Computed values

Q: What does DFT-PBEsol give for the (11-20) surface of RbNbCl6 (R-3m) (9.6 Å film)?
A: The theoretical band gap is 2.19 eV.

Task: estimate the DFT-r2SCAN result for the (001) surface of Fe2Pt (I41/amd) (16.9 Å film).
Answer: theoretical band gap 0.00 eV

Task: estimate the HSEsol result for a slab cut parallel to the (001) plane of Sn2Ag2Ba3 (with a thickness of about 8 Å, orientation given in the ordered crystal's own axes).
Answer: theoretical band gap 0.00 eV

Q: What does DFT-HSE06 give for the (10-11) surface of HfV6Ge6 (P6/mmm) (7.8 Å film)?
A: The theoretical band gap is 0.00 eV.

Task: estimate the DFT-HSE06 result for the (110) facet of GaNbO4 (gallium orthoniobate) (I41md) (film thickness 4.6 Å).
Answer: theoretical band gap 5.08 eV

Q: What does DFT-HSE06 give for Co5Fe(010) surface (Cmmm) (film thickness 5.3 Å)?
A: The theoretical band gap is 0.00 eV.

Q: What does DFT-HSE06 give for the (100) surface of Hg3Zn2Te5 (Imm2) (8.9 Å film)?
A: The theoretical band gap is 1.68 eV.

Task: estimate the MS-B86bl result for Heusler CuNi2Sb(110) surface (film thickness 8.3 Å).
Answer: theoretical band gap 0.00 eV

Q: What does DFT-HSE06 give for RhRu5(11-20) surface (P-6m2) (film thickness 5.4 Å)?
A: The theoretical band gap is 0.00 eV.

Q: What does HSE12s give for Cu2Au4Sr3 (C2/m)?
A: The theoretical band gap is 0.00 eV.

Q: What does vdW-DF2 give for NiCo2Rb2S4(110) surface (Fmmm) (film thickness 9.8 Å) (remark: doubtful: the gap is so narrow that the bands may be crossed or inverted)?
A: The theoretical band gap is 0.02 eV.

Q: What does r²SCAN+SOC give for Mg4Pt5Al (P4/mmm)?
A: The theoretical band gap is 0.00 eV.

Q: What does DFT-HSE06 give for Bi3In2Ca2(110) surface (C2/m) (film thickness 8.7 Å)?
A: The theoretical band gap is 0.00 eV.

Q: What does DFT-PBEsol give for Sn2Cu2Mg2Sr(11-20) surface (R-3m) (film thickness 11.2 Å)?
A: The theoretical band gap is 0.00 eV.

Q: What does HISS give for Ba2CaPbTi4O12 (Fmm2)?
A: The theoretical band gap is 4.15 eV.

Task: estimate the HSE12s result for Pb2SrSe3 (Immm).
Answer: theoretical band gap 1.78 eV